{"compound": "monoclinic WOI3", "space_group": "C2/m, monoclinic", "method": "rev-vdW-DF2", "formation energy [eV per atom]": -1.0}
{"compound": "tetragonal W7BaO9", "space_group": "P4/mmm, tetragonal", "method": "HSE", "formation energy [eV per atom]": -1.4}
{"compound": "monoclinic InSbSe2", "space_group": "C2/c, monoclinic", "method": "MACE-MPA-0 (machine-learned potential)", "formation energy [eV per atom]": -0.2}
{"compound": "tetragonal RhCs2Cl2Br4", "space_group": "I4/mmm, tetragonal", "method": "GGA-PBEsol", "formation energy [eV per atom]": -1.2}
{"compound": "trigonal Bi2Pb2NaRb", "space_group": "P3m1, trigonal", "method": "PET-OMat-S (machine-learned potential)", "formation energy [eV per atom]": -0.2}
{"compound": "tetragonal Li2I3BrF2", "space_group": "I4mm, tetragonal", "method": "GGA-PBEsol", "formation energy [eV per atom]": -1.1}
{"compound": "cubic nickel(III) oxide", "space_group": "Ia-3, cubic", "method": "AM05", "remark": "doubtful: it includes the strain energy of another functional's geometry", "formation energy [eV per atom]": -0.8, "lab value": "Ni2O3 (phase not stated): formation enthalpy -489.5 kJ/mol"}
{"compound": "tetragonal BiKSe2", "space_group": "P4/mbm, tetragonal", "method": "LAK", "formation energy [eV per atom]": -0.5}